Computed values

Calculations on Ca on Al's site next to Hf on Al's site in wurtzite AlN in P63mc (charge -1, spin 1/2, about C1 symmetry, nucleus: Al with 4 N at 1.80 to 1.91 Å, 5.44 Å from the atom with the most spin) with HSE06 yield a ²⁷Al nuclear quadrupole coupling constant (NQCC) of -6.23 MHz, a quadrupole asymmetry parameter of 0.66, an atomic spin population (Voronoi partitioning) of 0.007 electrons, an integrated s spin density inside the atomic PAW sphere of 0.003 electrons, a p contribution to the site's PAW-sphere spin magnetisation of 0.002 electrons and a d contribution to the site's PAW-sphere spin magnetisation of 0.001 electrons.
Calculations on the C_Al–F_O complex in α-Al₂O₃ (charge +3, spin 1/2, about C1 symmetry, nucleus: Al with 6 O at 1.83 to 2.00 Å, 1.88 Å from the atom with the most spin) with PBEsol on HSE06 geometries (remark: the sign means little, as η is near 1) yield a ²⁷Al nuclear quadrupole coupling constant (NQCC) of 2.70 MHz.